DFT results

RPBE-D3//r²SCAN+rVV10 predicts that Mo(CO)6 adsorption on clean P6_3mc ZnO(10-10) (coverage 0.75 per nm², intact) (remark: not checked against measurements) has a ΔE_ads (negative means binding) of -0.94 eV.
r²SCAN+rVV10 predicts that a single Fe adatom at a close-packed step of W(110) (remark: the slab's magnetism may be an artefact) has a first-neighbour W distance at the step foot of 2.43 Å, an atoms-in-molecules (Bader) charge at the step foot of 0.04 e and a Hirshfeld spin moment, absolute value, at the step's foot of 3.07 μ_B.
PBEsol predicts that the band of the umbrella of CH3 bonded to N (2 modes per cell) at the reacting site after the step O-HfCl3* + Me2NNH2 → O-HfCl2(NHNMe2)* + HCl (earlier: HfCl4 binds at O-H and loses Cl as HCl) on α-cristobalite SiO2(101) with 4.9 single silanols per nm² (1.6 nm² cell) (remark: not checked against measurements; the product may have lower forms; rough, from few k-points) has a sum of the two in-plane components of the infrared intensity per cell of 3.8 km/mol.
PBEsol predicts that the band of the antisymmetric C-H stretch of CH2 bonded to C and Si (mixed with the antisymmetric C-H stretch of CH3 bonded to C; one mode per cell) at the reacting site after the step O-H* + Si(nPr)Cl3 → O-Si(nPr)Cl2* + HCl on hydroxylated α-Al2O3(0001) with a bridging OH density of 15.3 nm⁻² (1.4 nm² cell) (remark: not checked against measurements; the product may have lower forms) has an IR intensity per cell with the field normal to the surface of 1.6 km/mol.